| Crystal | Space group | System | Functional | Remark | Valence band maximum below the vacuum level [eV] | lab value |
|---|---|---|---|---|---|---|
| příbramite (copper antimony diselenide) | Pnma, orthorhombic | (001) slab | r2SCAN+rVV10 | - | 5.40 | CuSbSe2 (Pnma): ionisation energy = 4.88 eV (hydrazine solution-processed film) |
| W2PbO8(011) | P2/c, monoclinic | - | r2SCAN | - | 9.09 | - |
| TbCN2F(010) | Cmcm, orthorhombic | - | r2SCAN | 4f levels left out | 6.48 | - |
| scheelite-type BaMoO4 | I41/a | (001) surface | r2SCAN | - | 7.14 | - |
| LiCaAl3N4 | I41/a | (100) surface | r2SCAN | - | 2.68 | - |
| t-sodium thiophosphate(101) | - | - | r2SCAN | - | 4.53 | - |
| HgP4(0001) | P-3m1, trigonal | - | r2SCAN+D4 | - | 5.27 | - |
| Mg4HgS5 | R3m | (11-20) surface | r2SCAN | - | 6.02 | - |
| Al3ScN4(010) | Pmn21, orthorhombic | - | r2SCAN | - | 4.47 | - |
| GaZn2AgSe4(102) | I-42m, tetragonal | - | r2SCAN+rVV10 | - | 5.83 | - |
| FeCuNa2O4(111) | P2/m, monoclinic | - | r2SCAN+U | - | 4.64 | - |
| AgScSe2 | P-3m1 | (10-12) surface | r2SCAN | - | 5.72 | - |